Calculated properties

Task: estimate the r²SCAN and r²SCAN+rVV10 result for TeSe3O (space group P1) (remark: signs depend on the cell's orientation).
Answer: Pockels coefficient (r52) -2.23 pm/V, Pockels coefficient (r23) -2.19 pm/V, Pockels coefficient (r51) 1.72 pm/V, Pockels coefficient (r13) -1.42 pm/V, Pockels coefficient (r21) 1.33 pm/V and Pockels coefficient (r33) 1.11 pm/V

Task: estimate the r²SCAN + SOC result for electrons in BaCa(CO3)2 (space group P321).
Answer: highest power factor over relaxation time (300 K) 4.1 ×10¹⁰ W/(m K² s), highest power factor over relaxation time (600 K) 11 ×10¹⁰ W/(m K² s) and highest power factor over relaxation time (900 K) 16 ×10¹⁰ W/(m K² s)